{"formula": "(001)-oriented ferroelectric BaTiO3 film (P4mm) sandwiched between short-circuited rhodium-terminated RhAl(001) electrodes", "case": "monodomain ferroelectric of 17 cation planes with TiO2 terminations, CsCl-type RhAl epitaxially strained to it, atomically sharp interfaces", "xc": "r²SCAN+rVV10", "remark": "not checked against measurements; the electrode is strained by up to 5.7%; carriers spilled into the film in r2SCAN+rVV10, so barriers and fields reflect a pinned band edge, not the interface", "polarisation along the film normal at mid-thickness as a proportion of its bulk value [%]": 80}
{"formula": "ferroelectric Pca2_1 Hf0.5Zr0.5O2(001) film sandwiched between W(110) electrodes under short-circuit conditions", "case": "film: ordered alloy of 8 cation planes, electrodes: bcc W strained to the film, interfaces: abrupt, single domain, P reference: cubic fluorite, added O at top interface: 1/2 per outermost cation, P direction: away from top interface", "xc": "r²SCAN+rVV10", "remark": "not checked against measurements", "polarisation along the film normal at mid-thickness as a proportion of its bulk value [%]": 106}
{"formula": "short-circuited TiB2(0001)/Hf0.5Zr0.5O2(001)/TiB2(0001) capacitor with a polar Pca2_1 film and B-terminated electrodes", "case": "monodomain ordered-alloy ferroelectric 8 cation layers thick, AlB2-type TiB2 constrained to its in-plane lattice, abrupt interfaces, polarization with respect to Fm-3m fluorite", "xc": "r²SCAN+rVV10", "remark": "not checked against measurements", "polarisation along the film normal at mid-thickness as a proportion of its bulk value [%]": 120}
{"formula": "ferroelectric Pca2_1 Hf0.5Zr0.5O2(111) film sandwiched between Ru(0001) electrodes under short-circuit conditions", "case": "6 cation planes thick, ordered alloy, hcp Ru strained to fit the film, abrupt single-domain model, polarization counted from cubic fluorite, with Ta in place of all the outermost cations and 1/2 O added for each outermost cation at its top interface, polarized away from the top interface", "xc": "r²SCAN+rVV10", "remark": "not checked against measurements", "polarisation along the film normal at mid-thickness as a proportion of its bulk value [%]": 127}
{"formula": "Pt(111)/w-Al0.67Sc0.33N(0001)/Pt(111) capacitor in short circuit", "case": "8 cation planes thick, ordered alloy with zigzag chains of the rarer cation, fcc Pt strained to fit the film, abrupt single-domain model, with 1/3 N removed and 1/3 O added for each outermost cation at its top interface, polarized away from the top interface", "xc": "r²SCAN+rVV10", "remark": "not checked against measurements", "polarisation along the film normal at mid-thickness as a proportion of its bulk value [%]": 101}
{"formula": "a shorted capacitor of wurtzite Al0.67Sc0.33N (0001) between Mo(110) electrodes", "case": "10 cation planes thick, ordered alloy with zigzag chains of the rarer cation, bcc Mo strained to fit the film, abrupt single-domain model", "xc": "r²SCAN+rVV10", "remark": "not checked against measurements", "polarisation along the film normal at mid-thickness as a proportion of its bulk value [%]": 102}
{"formula": "shorted thin-film capacitor of wurtzite-structured ZnO(0001) with Nb-terminated NbN(111) as top and bottom electrodes", "case": "8 cation layers thick, rock-salt NbN strained to match the film, single domain", "xc": "r²SCAN+rVV10", "remark": "not checked against measurements; an interface reacted; carriers spilled into the film in r2SCAN+rVV10, so barriers and fields reflect a pinned band edge, not the interface", "polarisation along the film normal at mid-thickness as a proportion of its bulk value [%]": 103}
{"formula": "metal–ferroelectric–metal stack (P4mm BaTiO3 (001) film, TiC (001) electrodes, short-circuited)", "case": "16 cation planes thick, ending in TiO2 below and BaO above, rock-salt TiC strained to fit the film, abrupt single-domain model, polarized toward the top interface", "xc": "r²SCAN+rVV10", "remark": "not checked against measurements; the electrode is strained by up to 8.2%", "polarisation along the film normal at mid-thickness as a proportion of its bulk value [%]": 87}
{"formula": "ferroelectric Pca2_1 ZrO2(001) film sandwiched between Ti(0001) electrodes under short-circuit conditions", "case": "8 cation layers thick, hcp Ti strained to match the film, abrupt interfaces, single domain, polarization relative to cubic fluorite", "xc": "r²SCAN+rVV10", "remark": "not checked against measurements; the film became distorted at an interface", "polarisation along the film normal at mid-thickness as a proportion of its bulk value [%]": 94}
{"formula": "W(110)/w-AlN(0001)/W(110) capacitor in short circuit", "case": "tFE = 8 cation layers, W (bcc) strained to the FE, abrupt interfaces, single domain", "xc": "r²SCAN+rVV10", "remark": "not checked against measurements", "polarisation along the film normal at mid-thickness as a proportion of its bulk value [%]": 102}
{"formula": "short-circuited thin-film capacitor of (001)-oriented P4mm PbTiO3 contacted by the SrO planes of two SrRuO3(001) electrodes", "case": "17 cation planes with TiO2 outermost, ε_biaxial = -2%, SrRuO3 (Pm-3m perovskite) strained to the film's in-plane cell, sharp-interface monodomain model", "xc": "r²SCAN+rVV10", "remark": "not checked against measurements; carriers spilled into the film in r2SCAN+rVV10, so barriers and fields reflect a pinned band edge, not the interface", "polarisation along the film normal at mid-thickness as a proportion of its bulk value [%]": 68}
{"formula": "shorted thin-film capacitor of wurtzite-structured AlN(0001) with O-terminated IrO2(100) as top and bottom electrodes", "case": "8 cation layers, rutile IrO2 strained to match the film, single-domain state", "xc": "r²SCAN+rVV10", "remark": "not checked against measurements; an electrode reconstructed; an interface reacted", "polarisation along the film normal at mid-thickness as a proportion of its bulk value [%]": 99}
{"formula": "short-circuited NbN(111)/HfO2(001)/NbN(111) capacitor with a polar Pca2_1 film and N-terminated electrodes", "case": "8 cation layers, rock-salt NbN strained to match the film, abrupt interfaces, single domain, polarization referenced to cubic fluorite", "xc": "r²SCAN+rVV10", "remark": "not checked against measurements; an electrode reconstructed", "polarisation along the film normal at mid-thickness as a proportion of its bulk value [%]": 119}
{"formula": "a shorted capacitor of polar (Pca21) Hf0.5Zr0.5O2 (001) between Si-ended CoSi2(001) electrodes", "case": "10 cation planes thick, ordered alloy, fluorite-type CoSi2 strained to fit the film, abrupt single-domain model, polarization counted from cubic fluorite", "xc": "r²SCAN+rVV10", "remark": "not checked against measurements; the electrode is strained by up to 5.1%", "polarisation along the film normal at mid-thickness as a proportion of its bulk value [%]": 101}
{"formula": "Al(001)/P4mm-PbZr0.5Ti0.5O3(001)/Al(001) junction in short circuit", "case": "17 cation planes thick, ending in PbO, ordered alloy, fcc Al strained to fit the film, abrupt single-domain model", "xc": "r²SCAN+rVV10", "remark": "not checked against measurements; an electrode reconstructed", "polarisation along the film normal at mid-thickness as a proportion of its bulk value [%]": 94}
{"formula": "short-circuited VN(111)/HfO2(001)/VN(111) capacitor with a polar Pca2_1 film and V-terminated electrodes", "case": "8 cation layers, rock-salt VN strained to match the film, abrupt interfaces, single domain, polarization referenced to cubic fluorite", "xc": "r²SCAN+rVV10", "remark": "not checked against measurements", "polarisation along the film normal at mid-thickness as a proportion of its bulk value [%]": 107}
{"formula": "a shorted capacitor of polar (Pca21) Hf0.5Zr0.5O2 (001) between Mo(110) electrodes", "case": "8 cation planes thick, ordered alloy, bcc Mo strained to fit the film, abrupt single-domain model, polarization counted from cubic fluorite, with Nb in place of all the outermost cations and 1/2 O added for each outermost cation at its top interface, polarized toward the top interface", "xc": "r²SCAN+rVV10", "remark": "not checked against measurements", "polarisation along the film normal at mid-thickness as a proportion of its bulk value [%]": 102}
{"formula": "shorted thin-film capacitor of wurtzite-structured AlN(0001) with V-terminated VN(111) as top and bottom electrodes", "case": "single-domain slab with 8 cation planes, VN in the NaCl structure strained to fit it, atomically abrupt interfaces", "xc": "r²SCAN+rVV10", "remark": "not checked against measurements; the electrode is strained by up to 5.6%; an electrode reconstructed", "polarisation along the film normal at mid-thickness as a proportion of its bulk value [%]": 102}
{"formula": "Ag(001)/P4mm-PbTiO3(001)/Ag(001) junction in short circuit", "case": "17 cation planes thick, ending in PbO, fcc Ag strained to fit the film, abrupt single-domain model", "xc": "r²SCAN+rVV10", "remark": "not checked against measurements; the electrode is strained by up to 5.0%; a band edge is near the Fermi level in r2SCAN+rVV10, so carriers may spill into the film", "polarisation along the film normal at mid-thickness as a proportion of its bulk value [%]": 69}
{"formula": "ferroelectric Pca2_1 Hf0.5Zr0.5O2(001) film sandwiched between Hf(0001) electrodes under short-circuit conditions", "case": "8-cation-layer ordered-alloy film, hcp Hf coherently strained to it, single domain, atomically abrupt interfaces, cubic fluorite as the polarization reference", "xc": "r²SCAN+rVV10", "remark": "not checked against measurements; the electrode is strained by up to 5.1%", "polarisation along the film normal at mid-thickness as a proportion of its bulk value [%]": 109}
{"formula": "Pt(001)/P4mm-BaTiO3(001)/Pt(001) junction in short circuit", "case": "13 cation planes thick, ending in TiO2, fcc Pt strained to fit the film, abrupt single-domain model", "xc": "r²SCAN+rVV10", "remark": "not checked against measurements; carriers spilled into the film in r2SCAN+rVV10, so barriers and fields reflect a pinned band edge, not the interface", "polarisation along the film normal at mid-thickness as a proportion of its bulk value [%]": 62}
{"formula": "Pd(001)/P4mm-BaTiO3(001)/Pd(001) junction in short circuit", "case": "17 cation planes thick, ending in BaO, fcc Pd strained to fit the film, abrupt single-domain model", "xc": "r²SCAN+rVV10", "remark": "not checked against measurements", "polarisation along the film normal at mid-thickness as a proportion of its bulk value [%]": 92}